Computed values

| compound | symmetry | case | lab value | method | remark | result |
|---|---|---|---|---|---|---|
| Y2Zn4Al3Ga | C222 | - | - | r²SCAN | - | calculated density 5.427 g/cm³; average distance from each atom to its closest neighbor 2.591 Å; a-axis length 5.755 Å; unit-cell edge length b 10.94 Å; c lattice constant 5.734 Å; average nearest-neighbor distance around Ga (CN = 4) 2.554 Å |
| Y4ZrTa3As4 | C2/m | - | - | r²SCAN | - | calculated density 8.555 g/cm³; average distance from each atom to its closest neighbor 2.843 Å; a-axis length 5.682 Å; unit-cell edge length b 15.51 Å; c lattice constant 5.680 Å; β (conventional cell) 91.38 deg |
| Au3CuAg2 | C2/m | - | - | GGA-PBEsol | doubtful | calculated density 15.07 g/cm³ |
| Pd3AlGa2O6 | C2/m | - | - | r²SCAN | - | calculated density 7.340 g/cm³; average distance from each atom to its closest neighbor 1.943 Å; a-axis length 5.016 Å; unit-cell edge length b 8.688 Å; c lattice constant 6.267 Å; β (conventional cell) 105.5 deg |
| PbZrO3 | Imma | - | PbZrO3 (Pbam): density = 8.3 g/cm³ | HSE | - | calculated density 8.172 g/cm³; average distance from each atom to its closest neighbor 2.200 Å; a-axis length 5.847 Å; unit-cell edge length b 8.185 Å; c lattice constant 5.883 Å; ⟨d⟩ from the Pb site to its 5 NNs 2.613 Å |
| ZrGaSi | P-6m2 | - | - | r²SCAN | - | calculated density 6.116 g/cm³; average distance from each atom to its closest neighbor 2.547 Å; a-axis length 4.060 Å; c lattice constant 3.595 Å; ⟨d⟩ from the Ga site to its 3 NNs 2.344 Å |
| ordered YGa0.5Al0.5 | P4/mmm | - | - | r²SCAN | - | calculated density 4.946 g/cm³; average distance from each atom to its closest neighbor 3.095 Å; a-axis length 3.576 Å; c lattice constant 7.205 Å; ⟨d⟩ from the Ga site to its 8 NNs 3.085 Å |
| Cu3Si | P4/mmm | - | - | GGA-PBEsol | - | calculated density 7.709 g/cm³; average distance from each atom to its closest neighbor 2.544 Å; a-axis length 2.571 Å; c lattice constant 7.128 Å; mean first-shell distance at the Cu site 2.607 Å |
| CsScTe2 | R-3m | - | - | r²SCAN | - | calculated density 4.941 g/cm³; average distance from each atom to its closest neighbor 3.181 Å; a-axis length 4.359 Å; c lattice constant 26.54 Å; ⟨d⟩ from the Te site to its 3 NNs 2.980 Å |
| NbW2Au3 | P4/mmm | - | - | r²SCAN | - | calculated density 17.54 g/cm³; average distance from each atom to its closest neighbor 2.765 Å; a-axis length 2.765 Å; c lattice constant 13.02 Å; ⟨d⟩ from the Au site to its 12 NNs 2.869 Å |
| InNbO4 | Cmcm | - | - | r²SCAN | - | calculated density 5.089 g/cm³; average distance from each atom to its closest neighbor 1.889 Å; a-axis length 6.006 Å; unit-cell edge length b 8.877 Å; c lattice constant 6.652 Å; ⟨d⟩ from the Nb site to its 4 NNs 1.855 Å |
| D03 Fe3Si | - | -1.6% uniaxial strain along [001] | unstrained Fe3Si (Fm-3m): density = 7.24 g/cm³ (X-ray) | r²SCAN | - | calculated density 7.304 g/cm³; average distance from each atom to its closest neighbor 2.436 Å; shortest center-to-vertex distance in the Si coordination polyhedron 2.436 Å; first-shell Si bond distance (max.) 2.436 Å; average transverse strain 0.776 % |